First-principles data

Within DFT (r2SCAN), HfPd2 (I4/mmm) is found to have a lowest zone-centre optic mode frequency (negative when imaginary) of 133.2 1/cm.